{"compound": "rhombohedral indium gallium zinc oxide", "space_group": "R3m, No. 160", "system": "As substitutional on In, ordered structure, neutral charge state, defect concentration 1×10²⁰ cm⁻³", "method": "HSE06 (partly with r2SCAN force constants) + T-matrix and Boltzmann transport", "remark": "the same calculation in r2SCAN missed its lab check; the real, disordered material conducts heat much less well", "mean phonon-defect scattering rate from the mass change alone (3 THz) [ns⁻¹]": 10}